Computed values

We ran DFT (PBE) on the (110) β-CoAl surface (18.1 Å thick) and found that its density of states within about 0.2 eV of the Fermi level is 0.492 states/eV per atom.
We ran r2SCAN meta-GGA on HfTiGe2Si2 (C2) and found that its density of states within about 0.2 eV of the Fermi level is 0.327 states/eV per atom.
We ran r2SCAN meta-GGA on the (110) TiTaNb2C4 surface (#99) (4.4 Å thick) and found that its density of states within about 0.2 eV of the Fermi level is 0.365 states/eV per atom.
When the (010) eta2-AlCu surface (#12) (6.0 Å thick) is calculated with r2SCAN meta-GGA (remark: doubtful), the density of states within about 0.2 eV of the Fermi level is 0.329 states/eV per atom.
When CuAl3 (#164) is calculated with WC, the density of states within about 0.2 eV of the Fermi level is 0.327 states/eV per atom and the mean Fermi velocity is 10.01 10⁵ m/s.
We ran DFT (PBE) on the (110) CsCl-type CoFe surface (10.0 Å thick) and found that its density of states within about 0.2 eV of the Fermi level is 0.639 states/eV per atom, its spin polarisation near the Fermi level is -51.26 % and its largest spin moment on one atom is 2.902 μB.
When the (0001) hexagonal close-packed Zr surface (10.3 Å thick) is calculated with DFT (PBE), the density of states within about 0.2 eV of the Fermi level is 1.573 states/eV per atom.
We ran r2SCAN meta-GGA on the (010) HfNbO4 surface (#59) (3.6 Å thick) and found that its density of states within about 0.2 eV of the Fermi level is 0.186 states/eV per atom.
We ran DFT (PBEsol) on the (100) BaSrSi4 surface (#119) (4.5 Å thick) and found that its density of states within about 0.2 eV of the Fermi level is 0.594 states/eV per atom.
When the (100) surface of Hf3Ge2 (P4/mbm) (7.1 Å film) is calculated with DFT (PBEsol), the density of states within about 0.2 eV of the Fermi level is 1.075 states/eV per atom.
We ran DFT (PBEsol) on the (10-10) surface of Ti2CN (R-3m) (4.4 Å film) and found that its density of states within about 0.2 eV of the Fermi level is 0.756 states/eV per atom.
We ran DFT (PBE) on the (010) ZrTa2C3 surface (#71) (4.6 Å thick) and found that its density of states within about 0.2 eV of the Fermi level is 0.385 states/eV per atom.
We ran DFT-LDA on the (100) surface of CoNiGeSi (P21) (13.7 Å film) and found that its density of states within about 0.2 eV of the Fermi level is 0.455 states/eV per atom.
When Hf2RuNi (P4/mmm) is calculated with WC, the density of states within about 0.2 eV of the Fermi level is 0.698 states/eV per atom and the mean Fermi velocity is 4.090 10⁵ m/s.
We ran DFT (PBE) on RuB2-type OsB2 and found that its density of states within about 0.2 eV of the Fermi level is 0.205 states/eV per atom.
When HgSnSe3 (P3m1) is calculated with DFT-LDA, the density of states within about 0.2 eV of the Fermi level is 0.532 states/eV per atom.